DFT results

Crystal	System	Theory	Remark	Result
first-order saddle point on the gas-phase protolysis pathway from GeH2(OCH3)2 + CH3OH to GeH(OCH3)3 + H2	singlet path	ωB97X-D3(BJ)	-	H-H distance (forming bond) 1.11 Å; H-H Mayer bond order (forming bond) 0.43
paratellurite (TeO2)	vanadium-for-Te substitution, with the pure elements as reservoirs	r2SCAN with HSE06 band edges	not checked against measurements	formation energy with Fermi level in mid gap -3.77 eV; most stable charge with Fermi level in mid gap 1 e
the reaction Ir(acac)(CO)2* → Ir(CH3C(O)CC(CH3)O)(CO)2* + H* on Ir(111) precovered with 3.7 NH per nm²	1.61 nm² cell, acac: acetylacetonate	optB88-vdW//rev-vdW-DF2	the same calculation in rev-vdW-DF2 missed its lab check on clean surfaces' barriers; the layer has a lower arrangement that the search missed; the barrier may be far too high, as the path may not begin at the reactant's lowest pose; the search may have missed a lower arrangement of the layer	activation barrier from the adsorbed reactant 1.26 eV; energy of the transition state relative to the gas-phase reactant -1.41 eV; energy of the transition state less that on the clean surface, both relative to the gas 0.36 eV
4H-SiC	Sc_Si-V_C complex, in its lowest form at each charge	HSE06	the spin is unsure; not checked against measurements	transition level above valence band (0/-1) 2.01 eV; pressure coefficient of the transition level's height above the valence band (0/-1) -1 meV/GPa; pressure coefficient of the transition level's depth below the conduction band (0/-1) 3 meV/GPa